DFT results

ωB97M-V//ωB97X-D3(BJ) run on gaseous Ti(OMe)4(OH2), name: aquatetramethoxotitanium (remark: not checked against measurements) finished: vertical ionisation energy (VIE) = 9.55 eV, adiabatic ionization energy = 8.36 eV, adiabatic electron affinity (AEA) with the anion as a loose complex of fragments = 0.68 eV, anion VDE (anion is a weakly bound complex of fragments) = 1.78 eV
B2GP-PLYP-D3(BJ)//ωB97X-D3(BJ) run on gaseous Ta(NH2)3, name: triamidotantalum (remark: not checked against measurements) finished: vertical ionisation energy (VIE) = 5.82 eV, adiabatic ionization energy = 5.58 eV
r2SCAN-D4//ωB97X-D3(BJ) run on gaseous W(CO)(PH3), name: carbonyl(phosphine)tungsten (remark: not checked against measurements) finished: vertical ionisation energy (VIE) = 6.79 eV, adiabatic ionization energy = 6.52 eV, vertical electron affinity = 1.13 eV, EA_adiab = 1.22 eV, negative-ion vertical detachment energy = 1.26 eV
r2SCAN-D4//ωB97X-D3(BJ) run on gaseous LiMe, name: methyllithium (remark: not checked against measurements) finished: vertical ionisation energy (VIE) = 7.28 eV, adiabatic ionization energy = 6.60 eV, vertical electron affinity = 0.34 eV
PBE0-D3(BJ)//ωB97X-D3(BJ) run on gaseous TiCl3(NEtMe), name: trichloro(ethylmethylamido)titanium (remark: not checked against measurements) finished: vertical ionisation energy (VIE) = 9.12 eV, vertical electron affinity = 1.54 eV, EA_adiab = 2.09 eV, negative-ion vertical detachment energy = 2.48 eV
B2GP-PLYP-D3(BJ)//ωB97X-D3(BJ) run on gaseous MoF3(NH2), name: amidotrifluoromolybdenum (remark: not checked against measurements; spin-contaminated) finished: vertical ionisation energy (VIE) = 8.91 eV, vertical electron affinity = 0.43 eV
B2GP-PLYP-D3(BJ)//ωB97X-D3(BJ) run on gaseous AsMe, name: methylarsenic (remark: not checked against measurements) finished: vertical ionisation energy (VIE) = 8.63 eV, vertical electron affinity = 0.58 eV, EA_adiab = 0.66 eV, negative-ion vertical detachment energy = 0.64 eV
CCSD(T)//ωB97X-D3(BJ) run on gaseous YH2(OH), name: dihydrido(hydroxo)yttrium (remark: not checked against measurements) finished: vertical ionisation energy (VIE) = 9.15 eV, IE_ad (rearranged cation structure) = 7.10 eV, vertical electron affinity = 0.35 eV, EA_adiab = 0.70 eV, negative-ion vertical detachment energy = 0.86 eV